DFT results

CePu2O6 [P-3m1]; r2SCAN+U; average volume per atom 13.3 Å3/atom
Fr2CoMnS4 [Fddd]; r2SCAN+rVV10; E above hull 0.0 meV per atom; theoretical density 4.86 g cm⁻³; formation energy per atom including spin-orbit coupling -1.025 eV/atom
La6N2Se3S [C2/m]; DFT (r2SCAN); bulk modulus B 87 GPa
Fr2OsO3 [P63/mmc]; r2SCAN+rVV10; E above hull 50 meV per atom; theoretical density 6.64 g cm⁻³; formation energy per atom including spin-orbit coupling -1.383 eV/atom
ZrCo2B2 [P21/m]; DFT (r2SCAN); σ_abs/V for a small spherical nanoparticle in water at λ = 400–700 nm 14 μm²/μm³; σ_abs/V for a small spherical nanoparticle in water at λ = 700–1350 nm 4.3 μm²/μm³
La6Mg2FeCo [R3m]; DFT (r2SCAN); average Bader volume of La 30.5 Å³; average Bader volume of Mg 41.7 Å³; average Bader volume of Fe 20.8 Å³; average Bader volume of Co 21.9 Å³
Y2Ag3 [I4/mmm]; DFT (r2SCAN); ⟨q_Bader⟩(Y) 1.63 e; ⟨q_Bader⟩(Ag) -1.09 e
TbZn2PN4 [I-42m]; DFT (r2SCAN); energy separation between the two highest valence bands 0.92 eV